Simulation summary

## ordered Hg0.5Zn0.5Se, (100) surface slab, t_film ≈ 11 Å, surface ∥ parent {10-10}_hex
r²SCAN results
theoretical band-gap energy: 1.22 eV

## Co2PtTe6(11-20) surface (P-31m, #162), 13.4 Å thick
EV93 results
D(E) averaged from about 0.2 eV below to about 0.2 eV above EF: 0.691 states/eV per atom

## Bi3SbO6 (Pc, #7)
GGA-PBEsol results
mh* (harmonic average over directions): 1.559 m_0
alloy formation enthalpy from the P21/c parent compounds Bi2O3 and Sb2O3: -0.535 meV/atom

## MgNi3 (P63/mmc), (10-10) surface, 8.9 Å film
HSE results
remark: doubtful: it includes the strain energy of another functional's geometry
surface energy per unit area: 1.14 J m-2

## zircon (ZrSiO4), vanadium-for-Si substitution, 1 out of 8
GGA-PBEsol results
total spin moment ms of the cell: 1 Bohr magnetons
highest spin magnetic moment among all atomic sites: 0.679 Bohr magnetons

## CsCu3S2 (P-3m1, #164)
vdW-DF3-opt1 results
theoretical largest gap near EF: 1.468 eV
theoretical ε(lowest unoccupied) − ε(highest occupied): 1.468 eV

## SrLaAuGe(110) surface (F-43m, #216), 7.9 Å thick
BEEF-vdW results
vacuum work function: 3.29 eV

## Mg2Zn3S4Se(100) surface (I-4m2, #119), 3.9 Å thick
PET-MAD-S 1.6 (machine-learned potential) results
surface energy per unit area: 0.47 J m-2

## SrHF (strontium hydride fluoride) (P4/nmm, #129), (101) slab, 13.3 Å thick
LDA results
VBM depth below vacuum: 4.84 eV

## SrLa2Rh9 (R-3m, #166)
r2SCAN+D3(BJ)-ATM+SOC results
D(E) averaged from about 0.4 eV below to about 0.4 eV above EF: 0.963 states/eV per atom

## UNCl (uranium nitride chloride) (P4/nmm, #129)
HSE results
highest spin magnetic moment among all atomic sites: 1.939 Bohr magnetons

## Hf2ZrCoCu2Al3(110) surface (Amm2, #38), 3.7 Å thick
PBEsol+DMFT results
largest paramagnetic-state d-shell local moment at long times: 0.072 Bohr magnetons
largest instantaneous d-shell magnetic moment: 1.418 Bohr magnetons